Sc$_{8}$P$_{4}$Se$_{3}$ (C2/m)
functional: r2SCAN
states at the Fermi level: 0.46 per eV per atom